DFT results

| formula | space group | case | theory | remark | result |
|---|---|---|---|---|---|
| WRu2Pt | Cmcm, orthorhombic | - | r2SCAN+SOC | - | formation enthalpy -0.2 eV/atom |
| In6Sn | R-3, rhombohedral | - | DFT-r2SCAN | doubtful: it includes the strain energy of another functional's geometry | formation enthalpy 0.1 eV/atom |
| Rh2Co5Ni | R3m | (11-20) surface, 5.1 Å film | DFT-r2SCAN | - | DOS near EF (about ±0.2 eV) 0.873 states/eV per atom; spin polarisation near the Fermi level -59.69 %; largest atomic spin magnetic moment 2.139 μ_B |
| CaWO4 | I41/a | Mn substituting for W, 25% Mn | HISS | - | calculated largest energy gap near the Fermi level 3.099 eV; calculated occupied-unoccupied gap 3.099 eV; net spin magnetisation per cell 1 μ_B; largest atomic spin magnetic moment 0.888 μ_B |